Computed values

[r2SCAN meta-GGA] MoAs2 (space group C2/m): formation energy per atom = -0.27 eV per atom
[r2SCAN+U] HfMoO4 (space group C2/m): OH adsorption free energy = -0.29 eV, reaction free energy of the OH* → O* step = 0.38 eV
[r2SCAN+rVV10] Ca4Ta6O19 (space group I23): net spin moment = 0.00 μB/atom
[r2SCAN+rVV10] Sc4GeTe3 (space group Cmmm), (201) surface: vacuum work function = 3.56 eV